| crystal | symmetry | system | functional | remark | result | expt. |
|---|---|---|---|---|---|---|
| CrMo3N4 | P-6m2, No. 187 | (11-20)-oriented surface, film 5.6 angstroms in thickness | DFT-PBEsol | doubtful | mean distance to the nearest neighbour 2.007 Å; distance between the film's outermost nuclei 4.121 Å; shortest distance between two atoms 1.911 Å | - |
| Ga4SSe2Te | P2/m, No. 10 | isolated sheet, thickness 1 layer | HSE06@PBE | - | calculated band gap 2.18 eV | - |
| B4ThW | Cmmm, No. 65 | (010)-oriented surface, film 14.4 angstroms in thickness | DFT-r2SCAN | - | density of states within about 0.2 eV of the Fermi level 0.325 states/eV per atom | - |
| Ruddlesden–Popper Li2Nb2O7Sr | Cmcm, No. 63 | F_{O} (site 1 of 4), site fraction 1/14 | DFT-PBEsol | doubtful | net spin moment of the cell 0.248 μB; largest spin moment on one atom 0.098 μB | - |
| trigonal Se | P3221, No. 154 | biaxially strained by +1.6% in the (0001) plane | DFT-PBEsol | - | calculated widest gap near the Fermi level 0.561 eV; calculated gap between filled and empty levels 0.561 eV | unstrained Se (grey (trigonal), P3121): band gap = 1.8 eV |
| Sc2S2Se | I-4m2 | (100) surface, 5.7 Å film | DFT-PBEsol | - | ionization energy 5.33 eV | - |
| As2BeSn | R3m, No. 160 | - | MACE-MPA-0+D3(BJ) (machine-learned potential) | - | volume 22.1 Å³/atom | - |
| Bi2Ca | Cmcm, No. 63 | (001)-oriented surface, film 4.5 angstroms in thickness | DFT-PBEsol | - | mean distance to the nearest neighbour 3.064 Å; distance between the film's outermost nuclei 2.577 Å; shortest distance between two atoms 2.957 Å | - |
| AuAg7 | Pmm2 | neutral Ag vacancy (site 1 of 7), 32-atom cell | DFT-PBEsol | - | density of states within about 0.4 eV of the Fermi level 0.271 states/eV per atom | - |
| Mo2Se5Te3W2 | P3m1, No. 156 | Cu_{i}⁰, 36-atom supercell, referenced to the pure elements | optB88-vdW | doubtful: it includes the strain energy of another functional's geometry | defect formation energy 1.83 eV | - |
| MnS2Zn | P3m1, No. 156 | Ag_{Mn}, site fraction 1/9 | DFT (LDA) | not the ground state | net spin moment of the cell 39 μB; largest spin moment on one atom 4.362 μB | - |
| zinc-blende CSn | - | (110)-oriented surface, H-capped slab of thickness 8.9 Å | DFT-r2SCAN | - | calculated smallest direct gap 2.054 eV | - |
| ordered Hf0.5Zr0.5C | P4/mmm, No. 123 | V_{C}⁰ (next to 2 Hf and 4 Zr), 32-atom supercell, referenced to the pure elements | DFT-PBE | - | defect formation energy 1.18 eV | - |
| ilmenite-type MgO3Si | - | Bi_{Mg}, site fraction 1/8 | DFT-PBEsol | - | net spin moment of the cell 0.999 μB | - |
| Ba2CaMoO6 | Fm-3m | (110) surface, 12.0 Å film | DFT-PBE | - | ionization energy 4.93 eV | - |
| InP | - | V_{P}⁰, 32 atoms per supercell | rVV10 | doubtful | net spin moment of the cell 0.327 μB; largest spin moment on one atom 0.021 μB | - |
| ordered ThSe0.5S2.5 | Pm, No. 6 | - | r²SCAN+rVV10 | - | mean electron mass 0.56 m_e | - |
| ordered In0.75Ga0.25Sb | Cm, No. 8 | (010)-oriented surface, film 6.9 angstroms in thickness | vdW-DF-cx | - | electron affinity 4.26 eV | - |
| Sc5InN6 | Cmmm | neutral Sc vacancy (site 3 of 3), 24-atom cell | r²SCAN0 | doubtful | net spin moment of the cell 1 μB | - |
| MoO8Pb2W | I-4, No. 82 | - | DFT-r2SCAN | - | hole mass (harmonic mean over directions) 1.340 m_e | - |
| C2WZr | - | (11-20) slab, around 9 Å in thickness, indices relative to the ordered structure's axes, outermost W exchanged for Nb | DFT-r2SCAN | - | density of states within about 0.2 eV of the Fermi level 0.479 states/eV per atom | - |
| PbPd2Y2 | P4/mbm, No. 127 | - | DFT-r2SCAN | doubtful | density of states within about 0.2 eV of the Fermi level 0.497 states/eV per atom | - |
| γ-AlTi | - | (110)-oriented surface, film 4.0 angstroms in thickness | PET-MAD-S 1.6 (machine-learned potential) | - | surface energy 1.80 J/m2 | - |
| CsF4H2K | I422, No. 97 | (100)-oriented surface, film 14.8 angstroms in thickness | HSE06@PBE | doubtful: the cells may differ in a second way, such as a distortion that only some of them made, so their differences needn't come from the stated change | calculated smallest direct gap 8.546 eV | - |